Crystal	Theory	Remark	Nearest-neighbour distance to Mo at the saddle point for the most facile hop [Å]	Saddle-point height over the outermost atom of the clean surface, lowest-energy hopping path [Å]	Bader charge at the saddle point of the lowest-barrier hop [e]	Magnitude of the adatom's Hirshfeld magnetic moment (spin only) at the easiest hop's transition state [Bohr magnetons]
a single Mo adatom on two layers of pseudomorphic Mo on Ru(0001)	r2SCAN+rVV10	probably depends on the cell's size; the added element's arrangement is assumed	2.38	1.80	-0.01	0.00
single Co adatom on Mo(110) with Mn in a quarter of its top layer	PBEsol	the added element's arrangement is assumed	2.26	1.73	-0.31	1.05